Formula, Symmetry, Theory, Result
hexagonal YGa2, "P6/mmm, No. 191", r2SCAN, crystal density 6.07 g/cm³; energy above the lowest-energy combination of other phases -63 meV/atom; cohesive energy (E_coh) 4.04 eV per atom; total DOS at the Fermi energy 0.36 per eV per atom
spinel cadmium gallium oxide, -, Boltzmann equation in r2SCAN, ratio of coherence conductivity κc to total lattice thermal conductivity κL at 300 K (BTE with the r2SCAN functional) 6 %; r2SCAN direction-averaged lattice thermal conductivity κL at 300 K 11.12 W/(m·K); max-to-min anisotropy ratio of the phonon thermal conductivity at 300 K from r²SCAN BTE calculations 1.00; smallest principal value of the lattice thermal conductivity tensor at 300 K from the Boltzmann transport equation with r²SCAN 11.12 W/(m·K); average phonon broadening relative to mode frequency at 300 K from the BTE with the r2SCAN functional 2.1 %
rhombohedral Rb2Sr(CO3)2, "R-3m, No. 166", r2SCAN, formation energy -2.14 eV per atom
Cs2CeBr6, P-3m1, HSE06, calculated band gap Eg 2.51 eV